cubic Hf2SiN4 (space group Fd-3m) by r2SCAN → ρ_calc 9.08 g/cm³, formation energy with respect to competing phases 257 meV per atom, energy of cohesion 6.64 eV/atom, N(EF) 0.11 per eV per atom
triclinic MnAuF3 (space group P1) by r2SCAN+U → ρ_calc 7.32 g/cm³, formation energy with respect to competing phases 42 meV per atom, N(EF) 0.06 per eV per atom
pyrite-type MgTe2 (space group Pa-3) by r2SCAN+rVV10 → ρ_calc 5.31 g/cm³, energy of cohesion 2.99 eV/atom
orthorhombic TaCo2B4 (space group Immm) by r2SCAN → ρ_calc 9.72 g/cm³, formation energy with respect to competing phases 13 meV per atom, energy of cohesion 6.47 eV/atom, N(EF) 0.24 per eV per atom